Simulation summary

When KPbLaCl6 (P-6) is calculated with r2SCAN+rVV10, the calculated band gap E_g is 4.3 eV.